According to RPBE//rev-vdW-DF2, SiClF₂* -> SiClF* + F* on IrSi(011) with Si termination, in the b < a < c setting (remark: not checked against measurements) has a reaction energy (each species adsorbed separately) of -0.49 eV.